| Compound | Case | Functional | Remark | Result |
|---|---|---|---|---|
| Ge(111), with one H on each top Ge atom | etch step (*Ge)2GeCl2 + Cl(g) → (*Ge)GeCl3 + *Ge• (Cl• breaking the Ge-Ge back bond; once the site has reacted with 1 HCl), 1.25 nm² cell | rev-vdW-DF2//r2SCAN+rVV10 | not checked against measurements; its electronic state is in doubt; without the halogen atom's spin-orbit coupling | reaction energy (from the separated reactants to the product) -2.02 eV |
| InAs (110) surface, otherwise clean | reaction SiH3* → SiH2* + H* (decomposition of an adsorbed fragment; the group's H moves to a surface In atom that is two bonds from its site, and its Si atom bonds to a surface As atom that is bonded to its site) at two bonded surface atoms (In-SiH3 and As-H), 1.57 nm² supercell | HSE06-D3(BJ)//r2SCAN+rVV10 | not checked against measurements | reaction energy 0.89 eV; reaction energy (to the product, at the best site found) 0.69 eV |
| the reaction CH2C(O)CHCHCHCH* → CH2C(O)CHCHCHC* + H* on Pt(111) | - | RPBE//rev-vdW-DF2 | not checked against measurements | reaction energy (each species adsorbed separately) 0.42 eV |
| InF3(01-12) | ligand transfer F* + HCOOH → HCOO* + HF, which hands HCOO to a top In atom (originally bonded to 6 F), 1.17 nm² supercell | rev-vdW-DF2//r2SCAN+rVV10 | not checked against measurements; the product has a lower form | reaction energy (from the separated reactants to the separated products) 0.05 eV; desorption energy of the gaseous product 0.34 eV |
| reaction AlH(Cp)* → Al(Cp)* + H* on Al/Cu-terminated θ-CuAl2(101) | - | RPBE//rev-vdW-DF2 | this method puts whole depositions too far uphill | reaction energy (each species adsorbed separately) -0.26 eV |
| reaction Hf(NH2)CpCl* → HfCpCl* + NH2* on Hf/N-terminated HfN(100) | - | r2SCAN+rVV10//rev-vdW-DF2 | this method puts whole depositions too far uphill | reaction energy (each species adsorbed separately) 0.50 eV |
| amorphous phase of As2Se3 | reaction Se-Se + H2O → Se-OH + H-Se of one molecule with one Se-Se bond, selected Se–Se bond, r = 2.36 Å, low TS energy, attacked Se bound to 1 Se and 1 As, leaving Se bound to 1 Se and 1 As at 99° to the bond | PBE0-D3(BJ) on r2SCAN+rVV10 geometries | the same calculation in r2SCAN+rVV10 missed its lab check on reaction energies; a learned potential made the glass | reaction energy (from the free gas and the empty glass, negative if favourable) 1.02 eV |
| reaction H2* → 2 H* on Ni-terminated δ-Ni2Si(100) (axes b < a < c) precovered with 11.5 H per nm² | supercell area of 1.05 nm² | r2SCAN+rVV10//rev-vdW-DF2 | not checked against measurements | reaction energy (each species adsorbed separately) 0.42 eV |
| hydroxylated monoclinic ZrO2(001), with 7.5 bridging OH per nm² | reaction O-H* + O-Ta(NMe2)4* → (O)2Ta(NMe2)3* + HNMe2 (later ligand exchange; following O-H* + Ta(NMe2)5 → O-Ta(NMe2)4* + HNMe2; the grafted Ta is bonded to two O of the surface), 1.07 nm² cell | r2SCAN+rVV10 | not checked against measurements | reaction energy (to the separated products, at the best site found) 0.72 eV; reaction energy (to the adsorbed products, before desorption) -0.41 eV |
| reaction Ti(CH3CH(CH3)O)3* → Ti(CH3CH(CH3)O)2* + CH3CH(CH3)O* on Si/Ti-terminated C54-TiSi2(131) (axes a < b < c) | - | RPBE//rev-vdW-DF2 | this method puts whole depositions too far uphill | reaction energy (each species adsorbed separately) 0.24 eV |
| dissociation of adsorbed SiI3OCH3 into adsorbed SiI2OCH3 and I on the O-covered, Si-terminated NbSi2(10-12) surface (11.7 O nm⁻²) | supercell area of 1.53 nm² | r2SCAN+rVV10//rev-vdW-DF2 | not checked against measurements; the surface itself rearranges; the layer rearranges into a lower form than its reference; the layer rearranges into a higher form than its reference, and a lower one may exist; the layer has a lower arrangement that the search missed; may include a further rebuilding of the surface | reaction energy (each species adsorbed separately) -1.50 eV |
| reaction Si(CH3)(CHCH2)* → SiCH3* + CH2CH* on Al/Cu-terminated η2-CuAl(001) (axes b < c < a) | - | rev-vdW-DF2 | not checked against measurements | reaction energy (each species adsorbed separately) 0.23 eV |
| elementary step AlH2* + NiCl2* → AlH2Cl* + NiCl* on Al-terminated Ni2Al3(10-11) | - | RPBE//rev-vdW-DF2 | this method puts whole depositions too far uphill | reaction energy (each species adsorbed separately) -0.19 eV |
| surface step CHC(O)O* + O* → CC(O)O* + OH* on the (100) face of iridium | - | rev-vdW-DF2 | not checked against measurements | reaction energy (each species adsorbed separately) 0.20 eV |
| reaction HCOOH* → HCO* + OH* on Rh(211) precovered with 1.7 (Cp) per nm² | supercell area of 1.78 nm² | rev-vdW-DF2 | not checked against measurements; the search may have missed a lower arrangement of the layer | reaction energy (each species adsorbed separately) -0.53 eV |
| bare W(110) | reaction NMe2* → NMe* + CH3* (ligand's decomposition on a metal; following HNMe2 → NMe2* + H), 1.13 nm² cell | rev-vdW-DF2//r2SCAN+rVV10 | not checked against measurements | reaction energy -1.39 eV; reaction energy (to the product, at the best site found) -1.52 eV |
| the reaction Al(CH3)2(Cp)* → Al(CH3)(Cp)* + CH3* on Al/Ru-terminated RuAl(110) | - | r2SCAN+rVV10//rev-vdW-DF2 | this method puts whole depositions too far uphill; an adsorbate's ring lies on the surface, and has nearly left its metal; the slab's lower magnetic state isn't used | reaction energy (each species adsorbed separately) -0.02 eV |
| amorphous phase of LaAlO3 | reaction Al-O + NH3 → Al-NH2 + H-O of one molecule with one Al-O bond, at one 1.78 Å bond picked for a low transition state and for a low product, with the attacked Al bonded to 4 O, and the leaving O to 3 Al and 1 La at angles of 91°, 92° and 175° to the bond | r2SCAN on r2SCAN+rVV10 geometries | the same calculation in r2SCAN+rVV10 missed its lab check on reaction energies; a learned potential made the glass; other bonds change too; the search is unsure in glasses with a metal | reaction energy (from the free gas and the empty glass, negative if favourable) 0.20 eV |
| amorphous phase of GeO2 | reaction Ge-O + HCl → Ge-Cl + H-O of one molecule with one Ge-O bond, single typical site: bond length 1.75 Å, Ge under attack with 4 O neighbors, departing O with 2 Ge neighbors and a bond angle of 126° | r2SCAN on r2SCAN+rVV10 geometries | the same calculation in r2SCAN+rVV10 missed its lab check on reaction energies; a learned potential made the glass | reaction energy (from the free gas and the empty glass, negative if favourable) 0.63 eV |
| dissociation SiH2Cl2* → SiH2Cl* + Cl* on the mixed Ru/Si-terminated RuSi(110) surface (CsCl structure) precovered with 16.5 Ru atoms per nm² | supercell area of 0.97 nm² | rev-vdW-DF2 | not checked against measurements; the program warned about an electronic state; an adsorbed state may be short-lived; it may split as it lands; the surface itself rearranges | reaction energy (each species adsorbed separately) -2.17 eV |
| the reaction CH3CCH3* → CH3CCH2* + H* on Ni/Si-terminated NiSi(010) (axes b < a < c) | - | r2SCAN+rVV10//rev-vdW-DF2 | not checked against measurements | reaction energy (each species adsorbed separately) -0.11 eV |
| β-Si3N4(0001) slab capped with 6.0 NH2/nm² and 6.0 NH/nm² | etch step (*N)2(*NH)Ti(NH2) + HCl(g) → (*N)2(*NH)TiCl + NH3(g) (HCl replacing NH2; Ti in place of the reacting Si atom), cell area 1.50 nm² | r2SCAN+rVV10 | not checked against measurements | reaction energy (from the separated reactants to the separated products) -1.35 eV; reaction energy (from the separated reactants to the adsorbed products, before desorption) -1.52 eV; desorption energy of the gaseous product 0.17 eV |
| the reaction SiH3CH3* → CH3* + SiH3* on Co/Si-terminated CoSi(100) precovered with 3.4 CO per nm² | 1.17 nm² cell | optB88-vdW//rev-vdW-DF2 | not checked against measurements | reaction energy (each species adsorbed separately) -0.08 eV |
| Si(100)-(2×1), with one Cl on each dimer atom | etch step (*O)(*Si)(*SiCl)SiCl + Cl(g) → Si-Cl-Si, with the radical bridging the two atoms whose bond has parted (Cl• breaking the Si-Si dimer bond; O inserted in one of its back bonds), 1.18 nm² cell | HSE06-D3(BJ)//r2SCAN+rVV10 | not checked against measurements; its electronic state is in doubt; without the halogen atom's spin-orbit coupling | reaction energy (from the separated reactants to the product) -1.43 eV |
| Si2Cl6* → SiCl2SiCl3* + Cl* on Co/Si-terminated CoSi2(110) | - | rev-vdW-DF2 | not checked against measurements | reaction energy (each species adsorbed separately) -1.22 eV |
| Ta(110) with 0.8 Br per nm² on its terrace | etch step *TaBr3 + *Br → TaBr4(g) (the Ta is an adatom, and takes Br from the terrace), 1.23 nm² cell | rev-vdW-DF2//r2SCAN+rVV10 | not checked against measurements | reaction energy (to the adsorbed product in its lowest form found) 0.47 eV |
| hydrogen transfer from adsorbed HCN to the Si-terminated HfSi(210) surface (b < c < a setting) to form adsorbed CN | - | RPBE//rev-vdW-DF2 | not checked against measurements | reaction energy (each species adsorbed separately) 0.24 eV |
| surface step CH3N(C)CH2C(CH3)O* + O* → CH3N(C)CH2C(CH2)O* + OH* on the (111) face of nickel | - | optB88-vdW//rev-vdW-DF2 | not checked against measurements | reaction energy (each species adsorbed separately) -0.08 eV |
| pseudomorphic Si0.75Ge0.25(001)-2×1 on the Si lattice (−1.0% strain), with co-adsorbed H on sites surrounding the reaction site | reaction Cl* + H* → HCl(g) (recombinative desorption) at neighbouring atoms of two dimers in one row (Si-Cl and Ge-H), 2.36 nm² supercell | rev-vdW-DF2//r2SCAN+rVV10 | not checked against measurements; one random arrangement of the alloy | reaction energy (to the separated products) 2.77 eV; reaction energy (to the adsorbed products, before desorption) 2.57 eV; desorption energy of the gaseous product 0.20 eV |
| (010) surface of fluorinated β-Ga2O3, 11.6 F atoms/nm² | ligand transfer F* + AlCl(CH3)2 → Cl* + AlF(CH3)2, which hands Cl to a top Ga atom (originally bonded to 3 F and 2 O; already with 1 Cl in place of as many F), 1.37 nm² supercell | rev-vdW-DF2//r2SCAN+rVV10 | not checked against measurements; other bonds change too; the ligand ends on another atom; the surface is metastable, as it has a lower form | reaction energy (from the most strongly bound state found to the separated products) 1.92 eV |
| reaction Ta(N(CH3)2)4(NH2)* = Ta(N(CH3)2)3(NH2)* + N(CH3)2* on the ε-TaN(10-11) surface terminated by N | - | r2SCAN+rVV10//rev-vdW-DF2 | this method puts whole depositions too far uphill | reaction energy (each species adsorbed separately) -2.41 eV |
| Al(N,N'-diisopropylacetamidinate)(CH3)2* → Al(CH3)2* + N,N'-diisopropylacetamidinate* on Al-terminated NiAl(100) | iPr-amd: N,N'-diisopropylacetamidinate | r2SCAN+rVV10//rev-vdW-DF2 | this method puts whole depositions too far uphill | reaction energy (each species adsorbed separately) -0.40 eV |